DFT results

compound; symmetry; system; method; remark; E_form [eV/atom]
Z phase (CrNNb); -; -; vdW-DF-cx; doubtful: it includes the strain energy of another functional's geometry; -1.05
delafossite silver indium oxide; R-3m, rhombohedral; -; PBEsol+D3; doubtful: it includes the strain energy of another functional's geometry; -1.13
BaCuLiO2; Imma, orthorhombic; 1 + 1 superlattice; HSE06; -; -1.75
ZrVCN; Pmma; -; r2SCAN; -; -1.00
Ga2SSe2; I4_1md, tetragonal; -; LDA; doubtful: it includes the strain energy of another functional's geometry; -0.55
Ge2O8TiZr; I-4m2, tetragonal; 1 + 1 superlattice; r2SCAN; -; -2.61
CoCr3NbTa; P2/m, monoclinic; 1 + 1 superlattice; r2SCAN; doubtful: it includes the strain energy of another functional's geometry; 0.07
CMoV; P-3m1, trigonal; 2 + 2 superlattice; r2SCAN; -; -0.38
ordered Mg0.5Cd0.5S; I-42d, tetragonal; -; PET-OMat-S (machine-learned potential); -; -1.03
AuB4Mg; P6/mmm, hexagonal; 1 + 1 superlattice; r2SCAN; -; 0.25
BiNb2O8Sb; Cm, monoclinic; 1 + 1 superlattice; SevenNet-l3i5 (machine-learned potential); -; -2.02
Tb2CuInC; P4/mmm; -; SevenNet-0 (machine-learned potential); -; -0.28